Calculated properties

| Crystal | Space group | Method | Remark | Formation energy [eV/atom] | experiment |
|---|---|---|---|---|---|
| monoclinic Ga2PAs | Cm | PET-OMat-S+D3(BJ) (machine-learned potential) | - | -0.34 | - |
| tetragonal Ca2SO | P4/mmm | DFT (PBEsol) | - | -2.36 | - |
| Mg2Sn2GeO8 | C2/m | DFT (PBEsol) | - | -2.01 | - |
| trigonal Hg4SSe3 | P3m1 | MS2 | doubtful: it includes the strain energy of another functional's geometry | -0.19 | - |
| PbSi3C4 | P3m1 | revTPSS | - | 0.29 | - |
| monoclinic Pb2STe | C2/m | DFT (PBE) | - | -0.38 | - |
| monoclinic HfTaGe2Si2 | C2 | DFT (PBE) | - | -0.38 | - |
| orthorhombic HfSiO4 | Pmma | MACE-MPA-0 (machine-learned potential) | - | -3.15 | HfSiO4 (hafnon (zircon structure), I41/amd): formation enthalpy = -2050.6 kJ/mol, or -3.5422 eV/atom (298 K, drop solution calorimetry) |